Simulation summary

| Compound | System | Theory | Remark | Lowest segregation energy, referenced to a substitutional site in bulk RuAl (negative values favour segregation) [eV] |
|---|---|---|---|---|
| Al substituting for Ru at the coincidence interface of RuAl(110) with Ta-terminated WC-type TaN(0001) | one antisite atom per 1.51 nm², matched at 6:10 surface cells, rotated by 24.7°, TaN strained by 1.6% and -0.5% | PBEsol | not checked against measurements; an idealized interface, with no sites tried inside the TaN | -0.02 |